Formula	Symmetry	Case	Method	Remark	Result
ZrAu3	Pmmn	averaged over orientations, single crystal with fully diffuse surfaces, with the a axis shorter than b	RPBE + a Boltzmann size-effect model	not checked against measurements; its bulk resistivity comes from a calculation that missed its lab check	resistivity of a 5 nm wide square wire at 295 K 66.3 μΩ-cm; resistivity of a 10 nm wide square wire at 295 K 49.7 μΩ-cm; resistivity of a 20 nm wide square wire at 295 K 41.7 μΩ-cm; resistivity of a 50 nm wide square wire at 295 K 37.1 μΩ-cm
LuOs2Si2	I4/mmm	(110) top surface, current in that plane and perpendicular to [1-11], single crystal with fully diffuse surfaces	r2SCAN + a Boltzmann size-effect model	not checked against measurements; its bulk resistivity comes from a calculation that missed its lab check	resistivity of a 5 nm wide square wire at 295 K 44.9 μΩ-cm; resistivity of a 10 nm wide square wire at 295 K 32.1 μΩ-cm; resistivity of a 20 nm wide square wire at 295 K 25.9 μΩ-cm
ScCo2Si2	I4/mmm	(101) top surface, current along [010], single crystal with fully diffuse surfaces	r2SCAN + a Boltzmann size-effect model	not checked against measurements; its bulk resistivity comes from a calculation that missed its lab check	resistivity of a 5 nm wide square wire at 295 K 58.0 μΩ-cm; resistivity of a 10 nm wide square wire at 295 K 38.6 μΩ-cm; resistivity of a 20 nm wide square wire at 295 K 28.4 μΩ-cm
Au3Cd	Pm-3m	averaged over orientations, single crystal with fully diffuse surfaces	PBEsol + a Boltzmann size-effect model	not checked against measurements; its bulk resistivity comes from a calculation that missed its lab check	resistivity of a 5 nm wide square wire at 295 K 23.0 μΩ-cm; resistivity of a 10 nm wide square wire at 295 K 14.3 μΩ-cm; resistivity of a 20 nm wide square wire at 295 K 9.83 μΩ-cm; resistivity of a 50 nm wide square wire at 295 K 7.19 μΩ-cm